DFT results

| Compound | Space group | System | Functional | Work function [eV] |
|---|---|---|---|---|
| intermetallic Sr3Cu4Al2 | C2/m, No. 12 | (110) face, 12.0 Å film | DFT (r2SCAN) | 2.8 |